First-principles data

compound	space group	theory	result
CrAl5	P6322	r²SCAN	plasma frequency 2.47 eV; rms Fermi velocity 3.27 ×10⁵ m/s; resistivity times mean free path 29.3 ×10⁻¹⁶ Ω m²; lowest plasma frequency 2.44 eV; highest plasma frequency 2.53 eV; resistivity times mean free path along best axis 28.8 ×10⁻¹⁶ Ω m²
CrThO4(IO3)2	P212121, orthorhombic	r²SCAN	electron density of states mass 12 m_e; effective density of conduction states at 300 K 1e+21 per cm³; distance to the next conduction band 0.00 eV; hole mass 8.8 m_e; hole density of states mass 9.3 m_e; effective density of valence states at 300 K 7.1e+20 per cm³
CaSn3Br8	R-3m, rhombohedral	r2SCAN+rVV10	mean Bader charge (Ca) 1.56 e; mean Bader charge (Sn) 1.19 e; mean Bader charge (Br) -0.64 e
PdCrS2	P63/mmc, hexagonal	r²SCAN	Curie Weiss temperature -1100 K
Na4VSe4	P42/nmc, tetragonal	r2SCAN+rVV10	net magnetic moment 0.11 μB/atom
Ga4SnBi	F-43m	r²SCAN	absorption of a small sphere in water (400 to 700 nm) 2.8 μm²/μm³; absorption of a small sphere in water (700 to 1350 nm) 0.82 μm²/μm³
Ni2IrSn	P4/mmm, tetragonal	r²SCAN	states at the Fermi level per eV per atom of its element (Ni 3d) 0.57; states at the Fermi level per eV per atom of its element (Ir 5d) 0.71; states at the Fermi level per eV per atom of its element (Sn 5s) 0.13; states at the Fermi level per eV per atom of its element (Sn 5p) 0.13
La2AuSn	Amm2	r²SCAN	elastic constant (C44) 17.7 GPa; elastic constant (C55) 26.5 GPa; elastic constant (C66) 44.9 GPa
Ca5LaPt6	Cmmm, orthorhombic	r²SCAN	mean Bader basin volume (Ca) 12.7 Å³; mean Bader basin volume (La) 19.5 Å³; mean Bader basin volume (Pt) 29.2 Å³
FrLiSnF6	P312	HSE	computed least direct gap 7.47 eV; computed band gap with spin-orbit coupling 6.95 eV; computed least direct gap with spin-orbit coupling 7.00 eV
CuSnAsS4	Imma, orthorhombic	r²SCAN	bulk modulus 78 GPa
zero-dimensional perovskite Cs4SnBr6	-	r2SCAN+rVV10	electrons per atom (filled shells, Cs 5p) 6.0; band centre from the valence band top (filled shells, Cs 5p) -7.53 eV; electrons per atom (filled shells, Sn 5s) 1.9; band centre from the valence band top (filled shells, Sn 5s) -4.82 eV; electrons per atom (filled shells, Sn 5p) 1.5; electrons per atom (filled shells, Br 4p) 5.6
Y2AgZn16	R3m	r²SCAN	mean Bader charge (Y) 1.63 e; mean Bader charge (Ag) -0.47 e; mean Bader charge (Zn) -0.17 e
usovite-type Ba2CaMnV2F14	-	r2SCAN+U shifted to the HSE06 gap	refractive index at long wavelengths 1.54; electronic permittivity 2.36; refractive index at 589 nm 1.55; birefringence at long wavelengths 0.016; birefringence at 589 nm 0.017; Abbe number 69
Ge3Ir2Te3	R-3, rhombohedral	r²SCAN	hole mass (in the ab plane) 0.15 m_e; hole mass (along c) 0.16 m_e
Cd2UO5	C2/c, monoclinic	r²SCAN	shear modulus 25.6 GPa; Young's modulus 71.3 GPa; Poisson ratio 0.39; density 7.70 g/cm³; hydrostatic bulk modulus 112 GPa; universal anisotropy index 0.89
Ta2Nb5Mo4	C2/m, monoclinic	r²SCAN	interband ε2 (0.5 eV) 77; interband ε2 (0.75 eV) 42; interband ε2 (1 eV) 31; interband ε2 (1.25 eV) 27; interband ε2 (1.5 eV) 27; interband ε2 (2 eV) 25
Zr2Fe3Al	P63/mmc	r²SCAN	field gradient Vzz (Al) -1.36 ×10²¹ V/m²; field gradient's asymmetry (Al) 0.00; quadrupole coupling size (Al) 4.81 MHz; highest NQR line (Al) 1.44 MHz
Zr2FeAl3	P63/mmc, hexagonal	r²SCAN	formation energy -0.51 eV/atom
NbWIrPt	Pmmm, orthorhombic	r²SCAN	elastic constant (C11) 434 GPa; elastic constant (C12) 272 GPa; elastic constant (C13) 197 GPa; elastic constant (C22) 429 GPa; elastic constant (C23) 195 GPa; elastic constant (C33) 527 GPa
ordered Hf0.5Ti0.5Pd3	P4/mmm, tetragonal	r²SCAN	net magnetic moment 0.00 μB/atom
La2Au12Al7	P-6	r²SCAN	electrons per atom (filled shells, Al 3p) 2.4; band centre from the Fermi level (filled shells, Al 3p) -4.01 eV
CaAl2SiN4	Pmn21, orthorhombic	r²SCAN	field gradient Vzz (Ca) -2.22 ×10²¹ V/m²; field gradient's asymmetry (Ca) 0.64; quadrupole coupling size (Ca) 2.19 MHz; highest NQR line (Ca) 0.449 MHz; field gradient Vzz (Al) 1.37 ×10²¹ V/m²; field gradient's asymmetry (Al) 1
Cs2MnVSe4	Fddd	r2SCAN+rVV10	field gradient Vzz (Se) 1.25 ×10²¹ V/m²; field gradient's asymmetry (Se) 0.87
La5GaSe4	I4/m, tetragonal	HSE	computed band gap 0.00 eV
CaNi12	I4/mmm, tetragonal	r2SCAN + spin-orbit coupling	magnetic anisotropy constant 0.37 MJ/m³; magnetic anisotropy energy 0.030 meV per magnetic atom; magnetic anisotropy field 1.6 T; magnetic hardness parameter 1.15; bound on the energy product 69 kJ/m³; spin magnetisation 0.59 T
Fe3Ni12Ru	P4/mmm, tetragonal	r²SCAN	electrons per atom (filled shells, Fe 3d) 6.6; band centre from the Fermi level (filled shells, Fe 3d) -3.84 eV; electrons per atom (filled shells, Ni 3d) 8.8; band centre from the Fermi level (filled shells, Ni 3d) -2.52 eV; electrons per atom (filled shells, Ru 4d) 7.4; band centre from the Fermi level (filled shells, Ru 4d) -3.41 eV
ScHfGe2	Amm2, orthorhombic	r²SCAN	colour CIELAB (L*) 75; colour CIELAB (a*) 1; colour CIELAB (b*) 5; colour CIELAB (C*) 5
Ca2RuAuN	P4/mmm	r²SCAN	reflectance (450 nm) 53 %; reflectance (550 nm) 59 %; reflectance (633 nm) 61 %; reflectance (650 nm) 62 %
MnRh2Zn	Fm-3m, cubic	r²SCAN	states at the Fermi level 0.60 per eV per atom
TlInAl2Br8	R-3	r2SCAN+rVV10	distance to the next valence band 0.73 eV
Fr3Pb2F7	I4/mmm, tetragonal	r²SCAN	electron density of states mass 0.99 m_e; effective density of conduction states at 300 K 2.5e+19 per cm³; distance to the next conduction band 0.00 eV; hole mass 0.63 m_e; hole density of states mass 1.3 m_e; effective density of valence states at 300 K 3.5e+19 per cm³